When Cd$_{3}$Li$_{2}$SiAs$_{4}$ (space group I$\bar{4}$2m, tetragonal) (start: r²SCAN) is calculated with derived from G0W0 from r2SCAN, the calculated mismatch between the G0W0 gap and 0.8 eV is 0.32 eV.
When rhombohedral germanium monotelluride (start: r²SCAN) is calculated with derived from G0W0 from r2SCAN, the calculated mismatch between the G0W0 gap and 0.8 eV is 0.00 eV.
When SbTeI (antimony telluride iodide) (space group C2/m, monoclinic) is calculated with derived from G0W0 from r2SCAN, the calculated mismatch between the G0W0 gap and 0.8 eV is 0.59 eV.
When α-tin(II) sulfide is calculated with derived from G0W0 from r2SCAN, the calculated mismatch between the G0W0 gap and 0.8 eV is 0.49 eV.
When Ge3As2Te6 (space group R-3m) is calculated with derived from G0W0 from r2SCAN, the calculated mismatch between the G0W0 gap and 0.8 eV is 0.54 eV.